We ran TM on Cu3Ni3C2 (R-3) (2 + 2 superlattice) (remark: doubtful: it includes the strain energy of another functional's geometry) and found that its heat of formation is 0.3 eV atom⁻¹.

We ran RPA@PBEsol on Cu3Au-type MnNi₃ (remark: doubtful: it includes the strain energy of another functional's geometry) and found that its heat of formation is -0.1 eV atom⁻¹.